First-principles data

crystal & space group & theory & remark & mixing energy relative to Cs$_{2}$AgAuF$_{6}$ and Cs$_{2}$AgAuCl$_{6}$ in the I4/mmm structure [meV atom⁻¹] \\
\hline
orthorhombic Cs$_{2}$AgAuCl$_{2}$F$_{4}$ & #69 & HSE06 & doubtful: the cell and its end members may not have kept one structure & 43.03 \\